Calculated properties

* cubic NiO (space group Fm3̄m, no. 225), temperature: 300, mass of: O, mass: 4.0: Boltzmann equation in r2SCAN+U, with O's mass set to 4 (remark: without scattering by spins) mean lattice thermal conductivity at 300 K by the Boltzmann equation in r2SCAN+U, with one element's mass changed 88.53 W/(m K), lattice thermal conductivity in its best direction at 300 K by the Boltzmann equation in r2SCAN+U, with one element's mass changed 88.53 W/(m K), lattice thermal conductivity in its worst direction at 300 K by the Boltzmann equation in r2SCAN+U, with one element's mass changed 88.53 W/(m K), ratio of the best direction's lattice thermal conductivity to the worst's at 300 K by the Boltzmann equation in r2SCAN+U, with one element's mass changed 1.00, mean lattice thermal conductivity with one isotope of each element at 300 K by the Boltzmann equation in r2SCAN+U, with one element's mass changed 120.95 W/(m K), lattice thermal conductivity along a at 300 K by the Boltzmann equation in r2SCAN+U, with one element's mass changed 88.53 W/(m K)